DFT results

Q: What does DFT (r2SCAN) give for Cs3La2LuS6 (cesium lanthanum lutetium sulfide) [C2/m]?
A: The E_f is -2.2 eV per atom.

Q: What does DFT-PBEsol give for In2NAs [Pmc21]?
A: The E_f is 0.0 eV per atom.

Q: What does DFT (LDA) give for Mg3PbO4 (magnesium lead oxide) [I4mm]?
A: The E_f is -2.2 eV per atom.

Task: estimate the LAK result for HfWO4 [Pc] (remark: doubtful: it includes the strain energy of another functional's geometry).
Answer: E_f -2.8 eV per atom

Task: estimate the RPBE result for ScInAl2N4 [Pm] (remark: doubtful: it includes the strain energy of another functional's geometry).
Answer: E_f -0.9 eV per atom

Task: estimate the MACE-MPA-0 (machine-learned potential) result for the Nb-Co-Ni compound Nb3Co3Ni5 [Cm].
Answer: E_f -0.2 eV per atom

Task: estimate the DFT (r2SCAN) result for TiCoSi (titanium cobalt silicide) [Pnma] (remark: doubtful: it includes the strain energy of another functional's geometry).
Answer: E_f -0.8 eV per atom

Q: What does RPBE give for rutile TiO2 [P4_2/mnm] (remark: doubtful: it includes the strain energy of another functional's geometry)?
A: The E_f is -2.8 eV per atom.
Experiment gives it a formation enthalpy of -946.01 kJ/mol (rutile, 298 K).

Q: What does SCAN give for an atomically thin sheet of BN [P-6m2] (thickness 1 layer) (remark: doubtful: it includes the strain energy of another functional's geometry)?
A: The E_f is -1.4 eV per atom.

Task: estimate the DFT (r2SCAN) result for Cu2HfP2 (copper hafnium phosphide) [P-3m1] (remark: doubtful: it includes the strain energy of another functional's geometry).
Answer: E_f -0.7 eV per atom

Q: What does DFT (r2SCAN) give for KRb2AsClF5 [I4mm]?
A: The E_f is -2.6 eV per atom.

Q: What does DFT-PBEsol give for the Ti-W compound TiW2 [P-3m1]?
A: The E_f is -0.1 eV per atom.